At the HSE06@PBE level, monoclinic GeSn3Si2N8 (Pm) shows a computed bandgap energy of 2.4 eV. According to LDA, a 2D sheet of alpha-MoTe2 (3-layer slab) has a valence band maximum below the vacuum level of 5.0 eV. As measured, MoTe2 (P63/mmc) has an ionisation energy of 4.9 eV ((0001) face, photoemission). According to PBE, Bi4SnGe3O14 (R-3m) has a conduction-band effective mass of 0.83 m_0. According to LDA, a rutile VO2(001) slab (P4_2/mnm) (7.0 Å thick) has a magnetization M of 0.2 μ_B/atom.